amorphous GaZnO_x (Ga/Zn = 1/1), Zn atom (bonded to 4 O; 3.51 Å from the defect) at an O vacancy (charge 0; the missing O was bonded to 2 Ga and 1 Zn; nearest metals Ga at 1.2 Å, Ga at 1.7 Å, Zn at 2.7 Å, Ga at 3.1 Å and Zn at 3.3 Å); LAK on r²SCAN geometries (remark: such values missed their lab check; a learned potential made the glass); ⁶⁷Zn quadrupolar coupling constant C_Q: 17.8 MHz
amorphous InZnO_x (In/Zn = 1/2), Zn atom (bonded to 5 O; to 4 O without the defect; 2.99 Å from the defect) at an O vacancy with one H 4.2 Å away (charge -1; as H on metal; the missing O was bonded to 2 In and 2 Zn; the metals nearest to the vacant site are In at 1.6 Å, Zn at 2.0 Å, Zn at 2.5 Å, In at 3.1 Å and Zn at 3.3 Å); LAK on r²SCAN geometries (remark: such values missed their lab check; a learned potential made the glass; it may ionize in a larger cell; metals trap two of the electrons, and in HSE06 such forms are almost never as stable as charge +1); ⁶⁷Zn quadrupolar coupling constant C_Q: 24.0 MHz
amorphous GaZnO_x (Ga/Zn = 1/2), Zn atom (bonded to 4 O; 3.29 Å from the defect) at an O vacancy holding one H (charge +1; as H on metal; the missing O was bonded to 2 Ga and 1 Zn; nearest metals Zn at 1.9 Å, Ga at 2.0 Å, Ga at 2.4 Å, Zn at 3.2 Å and Ga at 3.3 Å); DFT (r2SCAN) (remark: such values missed their lab check; a learned potential made the glass); ⁶⁷Zn quadrupolar coupling constant C_Q: 20.9 MHz; quadrupole asymmetry parameter η: 0.43
a-InGaZnO (In:Ga:Zn = 4:1:1), Zn atom (bonded to 4 O; 3.76 Å from the defect) at an O vacancy holding one H (charge +1; as H on metal; the missing O was bonded to 3 In; nearest metals In at 2.1 Å, In at 2.2 Å, In at 2.2 Å, In at 3.0 Å and In at 3.5 Å); HSE06 on r²SCAN geometries (remark: such values missed their lab check; a learned potential made the glass); ⁶⁷Zn quadrupolar coupling constant C_Q: 22.8 MHz
amorphous GaZnO_x (Ga/Zn = 1/5), Zn atom (bonded to 4 O at 1.94 to 2.06 Å) (the lower in coupling of 2 such), defect-free quenched configuration #4; DFT (r2SCAN) (remark: such values missed their lab check; a learned potential made the glass; the sign means little, as η is near 1); ⁶⁷Zn quadrupolar coupling constant C_Q: -17.1 MHz; quadrupole asymmetry parameter η: 0.91
amorphous In-Zn oxide (In:Zn = 1:5), Zn atom (bonded to 4 O at 1.97 to 2.06 Å), defect-free, quenched sample 5; DFT (r2SCAN) (remark: such values missed their lab check; a learned potential made the glass); ⁶⁷Zn quadrupolar coupling constant C_Q: -7.6 MHz; quadrupole asymmetry parameter η: 0.62
a-InGaZnO (In:Ga:Zn = 1:1:4), Zn atom (bonded to 4 O; 1.89 Å from the defect) at an O vacancy (charge +2; the missing O was bonded to 4 Zn; nearest metals Zn at 1.9 Å, Zn at 2.0 Å, Zn at 2.2 Å, Zn at 2.5 Å and Zn at 3.4 Å); HSE06 on r²SCAN geometries (remark: such values missed their lab check; a learned potential made the glass; includes a lasting rearrangement of the glass); ⁶⁷Zn quadrupolar coupling constant C_Q: -21.2 MHz
amorphous InZnO_x (In/Zn = 5/1), Zn atom (bonded to 4 O; 3.00 Å from the defect) at an O vacancy holding two H (charge 0; as two H on metals; the missing O was bonded to 3 In; nearest metals In at 2.0 Å, In at 2.1 Å, In at 2.2 Å, In at 3.3 Å and Zn at 3.3 Å); DFT (r2SCAN) (remark: such values missed their lab check; a learned potential made the glass); ⁶⁷Zn quadrupolar coupling constant C_Q: -12.8 MHz; quadrupole asymmetry parameter η: 0.76
a-InGaZnO (In:Ga:Zn = 1:3:6), Zn atom (bonded to 4 O; 2.56 Å from the defect) at interstitial H (charge -1; as a hydroxyl; nearest metals Ga at 2.3 Å, Zn at 2.3 Å, Zn at 2.6 Å, Zn at 2.7 Å and Zn at 2.8 Å); LAK on r²SCAN geometries (remark: such values missed their lab check; a learned potential made the glass; metals trap two of the electrons, and in HSE06 such forms are almost never as stable as charge +1); ⁶⁷Zn quadrupolar coupling constant C_Q: -20.5 MHz
a-InGaZnO (In:Ga:Zn = 1:2:1), Zn atom (bonded to 4 O; 3.82 Å from the defect) at an O vacancy holding one H (charge -1; as H on metal; the missing O was bonded to 2 In, 1 Ga and 1 Zn; nearest metals Zn at 1.9 Å, In at 2.3 Å, In at 2.3 Å, Ga at 2.5 Å and In at 3.4 Å); DFT (r2SCAN) (remark: such values missed their lab check; a learned potential made the glass; it may ionize in a larger cell; metals trap two of the electrons, and in HSE06 such forms are almost never as stable as charge +1); ⁶⁷Zn quadrupolar coupling constant C_Q: 16.2 MHz; quadrupole asymmetry parameter η: 0.67
a-InGaZnO (In:Ga:Zn = 2:1:3), Zn atom (bonded to 4 O; 3.90 Å from the defect) at two interstitial H from a split H2 (charge 0; as one H on metal and a hydroxyl; the metals nearest to either H are Zn at 1.7 Å, Zn at 1.8 Å, Zn at 2.2 Å, In at 2.6 Å and In at 2.8 Å); DFT (r2SCAN) (remark: such values missed their lab check; a learned potential made the glass); ⁶⁷Zn quadrupolar coupling constant C_Q: 24.2 MHz; quadrupole asymmetry parameter η: 0.67
amorphous InZnO_x (In/Zn = 2/1), Zn atom (bonded to 4 O; 2.19 Å from the defect) at an O vacancy holding two H (charge +2; as one H on metal and a hydroxyl; the missing O was bonded to 2 In and 2 Zn; nearest metals Zn at 2.2 Å, In at 2.2 Å, Zn at 2.3 Å, In at 2.6 Å and In at 2.9 Å); HSE06 on r²SCAN geometries (remark: such values missed their lab check; a learned potential made the glass; includes a lasting rearrangement of the glass); ⁶⁷Zn quadrupolar coupling constant C_Q: 22.6 MHz
amorphous InZnO_x (In/Zn = 1/1), Zn atom (bonded to 4 O; 2.70 Å from the defect) at interstitial H (charge -1; as H on metal; nearest metals Zn at 1.6 Å, In at 2.0 Å, In at 2.7 Å, Zn at 2.7 Å and Zn at 2.8 Å); DFT (r2SCAN) (remark: such values missed their lab check; a learned potential made the glass; usually not the lowest form at this charge; includes a lasting rearrangement of the glass); ⁶⁷Zn quadrupolar coupling constant C_Q: 32.7 MHz; quadrupole asymmetry parameter η: 0.68
amorphous In-Ga-Zn oxide (In:Ga:Zn = 2:3:1), Zn atom (bonded to 4 O; 2.82 Å from the defect) at an O vacancy holding two H (charge 0; as two H on metals; the missing O was bonded to 1 In, 2 Ga and 1 Zn; nearest metals Ga at 2.0 Å, Ga at 2.2 Å, In at 2.3 Å, Zn at 2.8 Å and Ga at 3.4 Å); DFT (r2SCAN) (remark: such values missed their lab check; a learned potential made the glass); ⁶⁷Zn quadrupolar coupling constant C_Q: 46.2 MHz; quadrupole asymmetry parameter η: 0.49
amorphous In-Ga-Zn oxide (In:Ga:Zn = 5:1:3), Zn atom (bonded to 4 O at 1.96 to 2.05 Å), defect-free, quenched sample 6; DFT (r2SCAN) (remark: such values missed their lab check; a learned potential made the glass); ⁶⁷Zn quadrupolar coupling constant C_Q: -20.4 MHz; quadrupole asymmetry parameter η: 0.68
amorphous In-Ga-Zn oxide (In:Ga:Zn = 5:1:6), Zn atom (bonded to 3 O and 1 H; to 4 O without the defect; 1.74 Å from the defect) at an O vacancy holding two H (charge 0; as two H on metals; the missing O was bonded to 4 Zn; nearest metals Zn at 1.9 Å, Zn at 1.9 Å, Zn at 1.9 Å, Zn at 2.2 Å and Ga at 3.5 Å); DFT (r2SCAN) (remark: such values missed their lab check; a learned potential made the glass); ⁶⁷Zn quadrupolar coupling constant C_Q: -20.9 MHz; quadrupole asymmetry parameter η: 0.25